Simulation summary

Task: estimate the vdW-DF2 result for RuCp2 adsorbed on bare NiSi(010), in the setting Pnma, whose b is the shortest axis (coverage 0.89 per nm², reacted: 2 of its C on 1 Si, its Ru on 1 Si, rearranged, and in the adsorbate 1 Ru-C and 1 C-H bonds opened and 1 Ru-H bond formed) (remark: not checked against measurements; the thin slab distorts; the surface is metastable, as it has a lower form; other products may be lower).
Answer: adsorption energy with surface reaction, referenced to the gas-phase molecule (exothermic negative) -0.41 eV

Q: What does r2SCAN+rVV10//rev-vdW-DF2 give for the reaction SiH4* + Cl* → SiH3* + HCl* on Mo/Si-terminated tetragonal MoSi2(110) (remark: the same calculation in rev-vdW-DF2 missed its lab check; the top lies below the separated reactants or products)?
A: The activation energy E_a (reference: reactants adsorbed separately) is 1.20 eV.

Task: estimate the r2SCAN+rVV10 result for BF₃ adsorbed on θ-TaN(0001) terminated by a complete layer of NH at the sites of the next N (adsorbed without dissociation, 1.12/nm²) (remark: an idealized termination; a bond of the surface opens).
Answer: energy cost of deforming the surface to its adsorbed geometry 1.46 eV, ΔE_def of the adsorbate 2.44 eV, adsorbate-surface interaction energy E_int at the adsorbed geometry -4.84 eV, nonlocal vdW term of the adsorption energy -0.28 eV, adsorption ΔZPE 0.02 eV and highest adsorbate harmonic frequency 1040 cm⁻¹

Task: estimate the r2SCAN+rVV10 result for P42/nmc-phase Hf₀.₅Zr₀.₅O₂ whose cation sites are 12.5% Nd and whose O sites are 3.12% vacant, the vacancies compensating the dopant (0 GPa, Hf₁₄Zr₁₄Nd₄O₆₂ quasirandom supercell, single configuration) (remark: the tetragonal cell is distorted, and is tetragonal only on average).
Answer: density ρ 8.133 g/cm³ and effective polar phonon frequency 227 cm⁻¹

Q: What does B3LYP-D4/C-PCM give for the Si-C hydrolysis step in acidic wet etching of low-k OSG (modeled by the Si(OSiH₃)(OH)₂-CH₃ cluster) with aqueous H₃O⁺ (3 extra explicit H2O, [etchant] = 1 M, dissociative mechanism) (remark: this method missed its lab check; probably too high, as the hydronium must stay beside the bond)?
A: The increase in Gibbs energy at 25 °C across the pair of points setting the barrier in ωB97M-V is 172.6 kJ/mol.

Q: What does PBEsol + Boltzmann transport with a constant mean free path give for SrHg2 (Imma) (r2SCAN structure, axes a < b < c) (remark: the same calculation in r2SCAN missed its lab check; a component's sign depends on the scattering that is assumed)?
A: The ordinary R_H at 295 K (H ∥ a, low-field limit, negative if electron-like) is -1.96 ×10⁻¹⁰ m³/C, the ordinary low-field Hall coefficient R_H for B ∥ b at 295 K (negative for electrons) is 7.20 ×10⁻¹⁰ m³/C, the low-field ordinary Hall coefficient R_H at 295 K for B ∥ c is -2.38 ×10⁻¹⁰ m³/C and the ordinary ⟨R_H⟩ (295 K, B → 0, orientation average) is 0.954 ×10⁻¹⁰ m³/C.

Q: What does HSE06 give for oxygen vacancy near the a-Al₂O₃/a-In₃GaZn₂O₈ interface (2.6 Å into the amorphous In3GaZn2O8 from interface 1, total charge +2, reaction: among the atoms of H in the O vacancy + H on a nearby anion, a step that breaks In-H, Zn-H and O-H and forms In-H and O-H) (remark: one path at one site in one model; not checked against measurements)?
A: The energy of the final state relative to the initial state is 0.10 eV.

Task: estimate the r2SCAN+rVV10 result for the reaction H* + H* → H2(g) (recombinative desorption) at neighbouring atoms of two dimers in one row (Si-H and Si-H) on otherwise clean Si(001)-(2×1) with one subsurface P atom directly below the reaction site (surface cell area 2.36 nm²) (remark: a bare dimer is flat rather than buckled in some state).
Answer: zero-point energy correction to the reaction energy to the separated products -0.16 eV

Task: estimate the r2SCAN ΔSCF on r2SCAN+rVV10 geometries result for an O atom (bonded to C, and to Ti of the surface) of intact adsorbed CO on clean (001) face of TiSi₂ in the C54 structure (surface coverage 0.64 nm⁻²) (remark: not checked against measurements; the thin slab distorts; the surface is metastable, as it has a lower form).
Answer: ΔBE(O 1s) vs. O bonded to C in CO(g) (adsorbate-free surface work function Φ added) -8.30 eV, initial-state contribution to the O 1s core-level shift relative to O bonded to C in gas-phase CO, with the work function of the adsorbate-free surface added -2.81 eV and screening term in ΔE_B(O 1s) relative to C-bound O in CO(g), with the adsorbate-free work function φ added to the Fermi-referenced E_B -5.49 eV

Task: estimate the PBEsol on rescaled r2SCAN geometries result for a freestanding 0.67 nm thick membrane with (111) surface orientation, made of Nb (Im3̄m, no. 229) (thickness of 7 atomic planes) (remark: this method missed its lab check on elements' work functions).
Answer: WF 3.67 eV

Q: What does HSE06-D3(BJ)//r2SCAN+rVV10 give for the reaction OH* + aniline → NHPh* + H2O (surface group's replacement) on hydroxylated wurtzite ZnO(0001) with 5.6×10¹⁴ cm⁻² bridging OH groups (surface cell area 1.08 nm²) (remark: not checked against measurements; the polar slab has an unscreened field; the product isn't quite the equation's)?
A: The apparent activation energy (TS relative to the separated reactants) is -1.39 eV and the reverse activation energy from the adsorbed products is 0.03 eV.

Task: estimate the CCSD(T)//ωB97X-D3(BJ) result for the gas-phase dissociative electron attachment e⁻ + AlH(SMe) → AlH + SMe⁻ (remark: not checked against measurements).
Answer: thermochemical threshold E_th(0 K) 0.56 eV